First-principles data

GGA-PBEsol run on BaMgZnAl (F-43m, No. 216), at 1.5 GPa finished: lowest optical phonon at the zone centre (negative if imaginary) = 98.43 cm⁻¹
GGA-PBEsol run on BeCd4S5 (I-4, No. 82) finished: lowest optical phonon at the zone centre (negative if imaginary) = 62.30 cm⁻¹, mean electronic relative permittivity = 6.212, long-wavelength refractive index (mean over directions) = 2.492, birefringence (extraordinary less ordinary index) = 0.008
r2SCAN+D3(BJ)-ATM run on KCdClBr2 (P21/m) finished: lowest optical phonon at the zone centre (negative if imaginary) = 43.33 cm⁻¹, mean electronic relative permittivity = 3.127, long-wavelength refractive index (mean over directions) = 1.768
r²SCAN run on Sc2SbAsO6 (R3m, No. 160) finished: lowest optical phonon at the zone centre (negative if imaginary) = 75.98 cm⁻¹, mean electronic relative permittivity = 4.036, long-wavelength refractive index (mean over directions) = 2.009, birefringence (extraordinary less ordinary index) = -0.117
PET-OMat-S (machine-learned potential) run on PtAl4Si (P4/mmm, No. 123) finished: lowest optical phonon at the zone centre (negative if imaginary) = 119.2 cm⁻¹
GGA-PBEsol run on NaLiTeO4 (I-4, No. 82), under uniaxial strain of +0.8% in the [110] direction finished: lowest optical phonon at the zone centre (negative if imaginary) = 135.3 cm⁻¹
PET-MAD-S 1.6 (machine-learned potential) run on LiIrS2 (P-3m1, No. 164) finished: lowest optical phonon at the zone centre (negative if imaginary) = 203.4 cm⁻¹
r²SCAN run on ordered Ta1.5Nb0.5W (P4/mmm, No. 123) finished: lowest optical phonon at the zone centre (negative if imaginary) = 62.02 cm⁻¹
r²SCAN run on ZrCu2Zn (Fm-3m, No. 225) finished: lowest optical phonon at the zone centre (negative if imaginary) = 136.2 cm⁻¹
GGA-PBEsol run on Rh3Pd3Zn3InGa2 (Cmm2, No. 35) finished: lowest optical phonon at the zone centre (negative if imaginary) = 58.55 cm⁻¹
DFT-LDA run on Sn7Sb (I-42m, No. 121), lattice parameters set to Sn7Ge values finished: lowest optical phonon at the zone centre (negative if imaginary) = 34.13 cm⁻¹
GGA-PBEsol run on ordered Ga0.4Al0.6N (I4/mmm, No. 139) finished: lowest optical phonon at the zone centre (negative if imaginary) = 144.6 cm⁻¹, mean lattice thermal conductivity at 300 K = 23.58 W/(m K), lattice thermal conductivity across the c axis at 300 K = 25.89 W/(m K), mean lattice thermal conductivity at 300 K with a single isotope of each element = 23.71 W/(m K)
GGA-PBEsol run on WN (P63mc, No. 186) finished: lowest optical phonon at the zone centre (negative if imaginary) = 44.92 cm⁻¹
GGA-PBEsol run on HfCr2SiC4 (P3m1) finished: lowest optical phonon at the zone centre (negative if imaginary) = 81.13 cm⁻¹
GGA-PBEsol run on NaCd2AlSe3S (Cm, No. 8) finished: lowest optical phonon at the zone centre (negative if imaginary) = 46.45 cm⁻¹, mean electronic relative permittivity = 5.851, long-wavelength refractive index (mean over directions) = 2.419
r²SCAN run on chalcopyrite AgInSe2 (I-42d) finished: lowest optical phonon at the zone centre (negative if imaginary) = 24.24 cm⁻¹
MACE-MPA-0 (machine-learned potential) run on Ti4WCu3 (P4/mmm, No. 123) finished: lowest optical phonon at the zone centre (negative if imaginary) = 72.98 cm⁻¹
r²SCAN run on V4FeW3 (Im-3m, No. 229), +1.8% [110]/[001] shear strain finished: lowest optical phonon at the zone centre (negative if imaginary) = 139.9 cm⁻¹
r²SCAN run on Ga4N3P (P-43m, No. 215) finished: lowest optical phonon at the zone centre (negative if imaginary) = 157.9 cm⁻¹, mean lattice thermal conductivity at 300 K = 53.95 W/(m K), mean lattice thermal conductivity at 300 K with a single isotope of each element = 57.31 W/(m K)
r²SCAN run on ordered In0.25Ga0.25Al0.5Sb0.5As0.5 (Cm, No. 8), under uniaxial strain of +1.2% in the [010] direction finished: lowest optical phonon at the zone centre (negative if imaginary) = 42.61 cm⁻¹
HSE run on MnCoPtNi (Pmmm), +0.75% biaxial strain in the (001) plane finished: lowest optical phonon at the zone centre (negative if imaginary) = 143.9 cm⁻¹
rVV10 run on SnBr2 (C2/m) finished: lowest optical phonon at the zone centre (negative if imaginary) = 24.30 cm⁻¹
HSE run on V7Cr (I4/mmm, No. 139), (001) plane strained biaxially by +3%, remaining dimensions unchanged finished: lowest optical phonon at the zone centre (negative if imaginary) = 18.05 cm⁻¹
HSE12s run on Nb2W5 (R-3m), +1% biaxial strain in the (0001) plane (remark: doubtful: differences from other cells or methods may come from unequal k-meshes, smearings or other settings) finished: lowest optical phonon at the zone centre (negative if imaginary) = 148.0 cm⁻¹
SevenNet-l3i5 (machine-learned potential) run on Li6PO5F (F-43m, No. 216) finished: lowest optical phonon at the zone centre (negative if imaginary) = -184.5 cm⁻¹
HISS run on spinel Mg2GeO4, under uniaxial strain of +1.5% in the [001] direction finished: lowest optical phonon at the zone centre (negative if imaginary) = 213.0 cm⁻¹
GGA-PBEsol run on ZrNbTi2Si4 (Pm) finished: lowest optical phonon at the zone centre (negative if imaginary) = 149.7 cm⁻¹, electron-phonon coupling constant λ = 0.335, electrons' mean free path at 300 K = 6.176 nm
CAM-B3LYP run on BaSr2MgSi2O8 (P-3m1, No. 164), lattice parameters set to BaCa2MgSi2O8 values finished: lowest optical phonon at the zone centre (negative if imaginary) = 80.05 cm⁻¹
MACE-MPA-0+D3(BJ) (machine-learned potential) run on Cs2NaTa3O9 (P-3m1, No. 164) finished: lowest optical phonon at the zone centre (negative if imaginary) = -154.7 cm⁻¹
MACE-MPA-0 (machine-learned potential) run on LiInTe2 (P-3m1, No. 164), at 2 GPa finished: lowest optical phonon at the zone centre (negative if imaginary) = 80.23 cm⁻¹
r²SCAN run on Al7NP6 (I-4m2, No. 119) finished: lowest optical phonon at the zone centre (negative if imaginary) = 84.42 cm⁻¹
GGA-PBEsol run on FeCuC5N6O (I4mm, No. 107), (001) plane strained biaxially by +2.4% finished: lowest optical phonon at the zone centre (negative if imaginary) = 20.21 cm⁻¹